r²SCAN-L predicts that Ge$_4$Si$_5$C$_3$ (P3m1, trigonal) (biaxially strained by -0.8% in the (0001) plane) has a density of states N(E) averaged over approximately E$_F$ ± 0.4 eV of 0.115 states/eV per atom. BEEF-vdW predicts that CaMg$_5$ZnCu (C2, monoclinic) has a density of states N(E) averaged over approximately E$_F$ ± 0.4 eV of 0.461 states/eV per atom. vdW-DF-cx predicts that YSc$_3$Sb$_3$Te (Amm2, orthorhombic) has a density of states N(E) averaged over approximately E$_F$ ± 0.4 eV of 0.363 states/eV per atom. GGA-PBEsol gives ZrTi$_7$Au$_2$Ag$_2$ (I4mm, tetragonal) (biaxially strained by +0.75% in the (001) plane) a density of states N(E) averaged over approximately E$_F$ ± 0.4 eV of 0.753 states/eV per atom, a strain energy of 0.445 meV atom⁻¹ and a mean biaxial stress (tension positive) of 0.688 GPa. BLYP gives NbIrSi (Pnma, orthorhombic) a density of states N(E) averaged over approximately E$_F$ ± 0.4 eV of 0.409 states/eV per atom. r2SCAN meta-GGA gives NbRu5RhAl5 (I-4m2) a density of states N(E) averaged over approximately E$_F$ ± 0.4 eV of 0.478 states/eV per atom, a G$_H$ of 122.1 GPa, a Hill-averaged Young's modulus of 310.6 GPa, a C$_{11}$ of 391.0 GPa, a C$_{12}$ of 140.9 GPa and a C$_{13}$ of 146.0 GPa. r²SCAN+SOC gives TiNb2Mo9 (Immm) a density of states N(E) averaged over approximately E$_F$ ± 0.4 eV of 0.529 states/eV per atom. GGA-PBEsol predicts that nickelous oxide (Cmce, orthorhombic) (lattice parameters set to CuO values) has a density of states N(E) averaged over approximately E$_F$ ± 0.4 eV of 1.109 states/eV per atom, a spin polarisation near the Fermi level of -41.60 % and a max. atomic spin moment m$_s$ of 1.062 μB. Experimentally, unstrained NiO (phase not stated) has an ordered moment of 1.9 μB (for Ni, antiferromagnetic ordered phase). DFT-LDA predicts that Pt$_2$BiSbAs$_2$ (P2$_1$, monoclinic) has a density of states N(E) averaged over approximately E$_F$ ± 0.4 eV of 0.205 states/eV per atom. r2SCAN meta-GGA gives Ag$_2$CuAsSe$_4$ (Aem2, orthorhombic) a density of states N(E) averaged over approximately E$_F$ ± 0.4 eV of 0.497 states/eV per atom. r2SCAN meta-GGA gives Zr$_3$PtNiAgAl$_3$ (P-62m, hexagonal) a density of states N(E) averaged over approximately E$_F$ ± 0.4 eV of 0.488 states/eV per atom and an energy difference ΔE with respect to the P-6 ordered configuration of -0.093 meV atom⁻¹. TM gives Sc5HfN6 (C2/m) (-1.5% uniaxial strain along [100], other dimensions held) a density of states N(E) averaged over approximately E$_F$ ± 0.4 eV of 0.122 states/eV per atom. rev-vdW-DF2 gives MnGeSe$_4$ (P2/m, monoclinic) (without spin polarization) a density of states N(E) averaged over approximately E$_F$ ± 0.4 eV of 0.937 states/eV per atom and an energy difference ΔE with respect to the ferromagnetically initialised state of 626.8 meV per Mn atom. GGA-PBEsol predicts that PbHgTe2 (C2/m) (C2/m order) has a density of states N(E) averaged over approximately E$_F$ ± 0.4 eV of 0.338 states/eV per atom. r2SCAN meta-GGA gives SnGeSi$_7$C$_3$ (Cm, monoclinic) a density of states N(E) averaged over approximately E$_F$ ± 0.4 eV of 0.160 states/eV per atom. rSCAN gives Ge$_7$Si$_6$C$_3$ (R3m, rhombohedral) (external pressure of 12 GPa) a density of states N(E) averaged over approximately E$_F$ ± 0.4 eV of 0.118 states/eV per atom.